DFT results

Formula & Space group & Method & Lowest optical phonon at the zone centre (negative if imaginary) [cm⁻¹] \\
\hline
WReS3Te & P2_1/m & r2SCAN+rVV10 & 20.18 \\
KAgO & F-43m & MACE-MPA-0 (machine-learned potential) & 93.49 \\